SrPt2In2 intermetallic (C2/m), (010) facet, slab thickness = 8.8 Å by HSE06 (remark: doubtful: it includes the strain energy of another functional's geometry) -> surface energy 0.9 J/m2